formula	space group	functional	remark	mixing energy relative to InSiTe₃ and InSiS₃ in the P3̄1m structure [meV atom⁻¹]
monoclinic ordered InSiTe₁.₅S₁.₅	Cm, monoclinic	r²SCAN	doubtful: it includes the strain energy of another functional's geometry	21.54